Within evGW@r2SCAN, Al₅InN₄As₂ [R3] (+0.8% (0001) biaxial strain) is found to have a computed Eg^dir of 2.916 eV.
Within PBEsol+SOC, Co₈N [Fm-3m] (sheared by +4.5% between the [001] and [110] axes) is found to have a D(E) averaged from about 0.2 eV below to about 0.2 eV above EF of 1.162 states/eV per atom, a highest spin magnetic moment among all atomic sites of 1.887 Bohr magnetons and a largest magnitude of the atomic orbital moment μL of 0.098 Bohr magnetons.
Within PET-OMat-S (machine-learned potential), Al₂GaScN₄ [P3m1] (under 3 GPa) is found to have a κl,avg (300 K) of 66.82 W m-1 K-1, a κL perpendicular to c at 300 K of 84.96 W m-1 K-1, a lattice thermal conductivity κL along c at 300 K of 30.55 W m-1 K-1 and an isotropic average of the lattice thermal conductivity tensor at 300 K in the absence of isotopic disorder of 68.33 W m-1 K-1.
NaIBr₆ [R-3] was studied in DFT-PBEsol, where its average electronic part of the relative permittivity equals 5.552 and its long-wavelength index of refraction (isotropic average) equals 2.356.